DFT results

formula & symmetry & case & theory & ΔH_f [eV/atom] \\
\hline
tetragonal TiGaAl₂As₄ & P-4m2 & - & PBE & -0.35 \\
orthorhombic Au₂Pd₃ & Immm & - & MACE-MPA-0 (machine-learned potential) & -0.07 \\
orthorhombic ordered Cs₀.₂₅K₀.₂₅Na₀.₅Au & Pmmm & 2/2 superlattice & PBEsol & -0.16 \\
hexagonal HfZrCN & P-6m2 & 4/4 superlattice & PET-MAD-S 1.6 (machine-learned potential) & -1.40 \\
trigonal CrFeN₂ & P3m1 & - & PET-OMat-S (machine-learned potential) & -0.26 \\
trigonal NbWMo₂C₂Si₂ & P3m1 & 1/1 superlattice & r2SCAN & -0.12 \\
trigonal NbTiN₂ & P-3m1 & - & MACE-MPA-0 (machine-learned potential) & -1.28 \\
monoclinic ordered Hf₀.₅Zr₀.₅Ge₀.₅Si₀.₅O₄ & P2 & 2/2 superlattice & PBE & -2.83 \\